DFT results

Ca2Ni4As3P (P-4m2)
functional: r2SCAN meta-GGA
interband ε2 (0.5 eV): 58
interband ε2 (0.75 eV): 44
interband ε2 (1 eV): 32
interband ε2 (1.25 eV): 23
interband ε2 (1.5 eV): 15
interband ε2 (2 eV): 9.1

InCaF6 (#225)
functional: r2SCAN meta-GGA
formation energy: -2.81 eV/atom

CuIr4Y2Si3 (#115)
functional: r2SCAN meta-GGA
absorption of a small sphere in water (400 to 700 nm): 15 μm²/μm³
absorption of a small sphere in water (700 to 1350 nm): 5.2 μm²/μm³

InSn4Bi (C2/m)
functional: r2SCAN meta-GGA
plasma frequency: 8.44 eV
rms Fermi velocity: 12.5 ×10⁵ m/s
resistivity times mean free path: 9.04 ×10⁻¹⁶ Ω m²
lowest plasma frequency: 7.24 eV
highest plasma frequency: 8.99 eV
resistivity times mean free path along best axis: 7.91 ×10⁻¹⁶ Ω m²

Ga3SrBa3 (#194)
functional: r2SCAN meta-GGA
mean Bader basin volume (Ba): 33.0 Å³
mean Bader basin volume (Sr): 26.4 Å³
mean Bader basin volume (Ga): 39.2 Å³

Al2AuSc (#123)
functional: r2SCAN meta-GGA
quadrupole coupling size (Al): 6.59 MHz
highest NQR line (Al): 1.77 MHz

LiCs3P2O7 (#20)
functional: r2SCAN meta-GGA
mean Bader basin volume (Cs): 34.0 Å³
mean Bader basin volume (Li): 3.3 Å³
mean Bader basin volume (P): 2.9 Å³
mean Bader basin volume (O): 17.5 Å³

Sc3PS2 (#71)
functional: r2SCAN meta-GGA
resistivity times mean free path along worst axis: 17.0 ×10⁻¹⁶ Ω m²

Co4TbB (#191)
functional: r2SCAN meta-GGA
remark: 4f moments left out
log moment slope with log volume: 1.29
hydrostatic bulk modulus: 166 GPa

ZnIrNiMg (#216)
functional: r2SCAN meta-GGA
states at the Fermi level: 0.38 per eV per atom

ZnPbF6 (#148)
functional: HSE06 hybrid DFT
calculated band gap: 4.09 eV

MnMgKCl5 (#15)
functional: r2SCAN+U+rVV10
calculated least direct gap: 4.94 eV

GaPt6V (#123)
functional: r2SCAN meta-GGA
mean Bader basin volume (V): 9.0 Å³
mean Bader basin volume (Pt): 16.6 Å³
mean Bader basin volume (Ga): 10.5 Å³

AlMo5Nb6 (#71)
functional: r2SCAN meta-GGA
nearest neighbours (Nb–Mo): 2.75 Å
nearest neighbours (Nb–Al): 2.82 Å

CuNb5 (#123)
functional: r2SCAN meta-GGA
resistivity times mean free path along worst axis: 12.5 ×10⁻¹⁶ Ω m²

Ba2Cu5Al5 (Amm2)
functional: r2SCAN meta-GGA
elastic constant (C11): 135 GPa
elastic constant (C12): 34.4 GPa
elastic constant (C13): 57.1 GPa
elastic constant (C22): 127 GPa
elastic constant (C23): 44.2 GPa
elastic constant (C33): 102 GPa

Zn4CoBa2 (#139)
functional: r2SCAN meta-GGA
plasma frequency: 1.86 eV
rms Fermi velocity: 3.04 ×10⁵ m/s
resistivity times mean free path: 44.6 ×10⁻¹⁶ Ω m²
lowest plasma frequency: 1.69 eV
highest plasma frequency: 2.17 eV
resistivity times mean free path along best axis: 36.0 ×10⁻¹⁶ Ω m²

C20H14O10Zn (P-1)
functional: r2SCAN+rVV10 shifted to the HSE06 gap
refractive index at long wavelengths: 1.87
electronic permittivity: 3.51
refractive index at 589 nm: 1.96
birefringence at long wavelengths: 0.606
birefringence at 589 nm: 0.751
Abbe number: 11

Rh5Fe4 (#139)
functional: r2SCAN meta-GGA
field gradient Vzz (Fe): -1.99 ×10²¹ V/m²
field gradient's asymmetry (Fe): 0.20

GaPdSc2 (#123)
functional: r2SCAN meta-GGA
states at the Fermi level: 0.47 per eV per atom

UO2Cl2·H2O (#11)
functional: r2SCAN+rVV10
nearest neighbours (O–H): 0.97 Å
nearest neighbours (U–O): 1.75 Å
nearest neighbours (H–Cl): 2.43 Å

In2CuRh4Sc (#123)
functional: r2SCAN meta-GGA
interband ε2 (3 eV): 13
interband ε2 (5 eV): 8.7

CmOCl (P4/nmm)
functional: r2SCAN meta-GGA
nearest neighbours (Cm–O): 2.32 Å
nearest neighbours (Cm–Cl): 3.10 Å

PtLa (#63)
functional: r2SCAN meta-GGA
states at the Fermi level: 0.74 per eV per atom

Ni5CoSc6 (#65)
functional: r2SCAN meta-GGA
field gradient Vzz (Co): 0.13 ×10²¹ V/m²
field gradient's asymmetry (Co): 0.68
quadrupole coupling size (Co): 1.33 MHz
highest NQR line (Co): 0.272 MHz

InAu2LaGe (#129)
functional: r2SCAN meta-GGA
quadrupole coupling size (In): 105 MHz
highest NQR line (In): 17.5 MHz
field gradient Vzz (Ge): 1.95 ×10²¹ V/m²
field gradient's asymmetry (Ge): 0.00
quadrupole coupling size (Ge): 9.25 MHz
highest NQR line (Ge): 1.54 MHz

Cr5V4 (#139)
functional: r2SCAN meta-GGA
nearest neighbours (V–Cr): 2.53 Å
nearest neighbours (Cr–Cr): 2.55 Å

Sn3Y (#139)
functional: r2SCAN meta-GGA
states at the Fermi level: 0.57 per eV per atom

GaAgLa2Se5 (#36)
functional: HSE06 hybrid DFT
calculated least direct gap: 1.69 eV
calculated band gap with spin-orbit coupling: 1.55 eV

VHfSi (#139)
functional: r2SCAN meta-GGA
field gradient Vzz (Hf): -10.3 ×10²¹ V/m²
field gradient's asymmetry (Hf): 0.00
quadrupole coupling size (Hf): 840 MHz
highest NQR line (Hf): 180 MHz
field gradient Vzz (V): -1.14 ×10²¹ V/m²
field gradient's asymmetry (V): 0.55

Bi2Pb3Po2S4 (#166)
functional: r2SCAN+rVV10
volume: 29.2 Å³/atom

Na2LiCuF6 (P21/c)
functional: r2SCAN meta-GGA
electron density of states mass: 23 m_e
effective density of conduction states at 300 K: 2.8e+21 per cm³
distance to the next conduction band of its spin: 0.00 eV
hole mass: 15 m_e
hole density of states mass: 16 m_e
effective density of valence states at 300 K: 1.6e+21 per cm³